Formula & Symmetry & Case & Method & Remark & Result \\
\hline
cubic Laves phase UMn$_2$(100) surface & - & U-terminated, with 2 Mn beneath and, on the other side, terminated by 2 Mn, with U beneath & r2SCAN & - & surface energy γ̄ (mean of top and bottom surfaces) 1.74 J m-2; directionally averaged mean tensile surface stress f 1.2 N/m \\
Ca$_4$Ta$_2$O$_9$(10$\bar{2}$) surface & P2$_1$/c, No. 14 & CaO-terminated, with Ca$_2$O beneath, from the bulk band edges & r2SCAN & - & electron affinity (EA) 0.72 eV \\
CaIr2O6 & P-31m & (10-11) surface, ending in O over O and Ir & r2SCAN & - & outward shift δz of outer O atoms with respect to mid-slab -0.11 angstrom \\
4H-SiC & P6$_3$mc, No. 186 & (V$_\text{C}$ + S$_\text{C}$) complex & r2SCAN & - & lowest energy found at a separation of 4.35 Å relative to the nearest-neighbor pair (charge state +2) 0.90 eV; lowest energy found at a separation of 4.36 Å relative to the nearest-neighbor pair (charge state +2) 0.94 eV \\
Ba2AgSi3 & Fddd & Ag vacancy & r²SCAN with HSE06 band edges & - & ε(0/-) − E$_v$ 0.01 eV; E$_c$ − ε(0/-) 0.16 eV \\
orthorhombic Bi$_2$SiO$_5$ & Cmc2$_1$, No. 36 & O$_\text{i}$ center, in the growth that favours it most & r²SCAN with HSE06 band edges & further charges may be stable & formation energy ΔE$_f$ with the Fermi level at the center of the bandgap 1.94 eV \\
SiSeS(20$\bar{1}$) surface & C2/m, No. 12 & S-terminated, with Se beneath, from the bulk band edges & r²SCAN+rVV10 & - & ionization potential (IP) 6.15 eV \\
InGaZnO$_4$ & P2/m, No. 10 & (V$_\text{Zn}$ + Sn$_\text{Ga}$) complex, an ordered alloy & HSE06 & the host may rearrange around Sn_Ga–v_Zn(+2); a lower state of Sn_Ga–v_Zn(+2) may be missing & ε(2+/-) − E$_v$ 0.96 eV; E$_c$ − ε(2+/-) 2.02 eV \\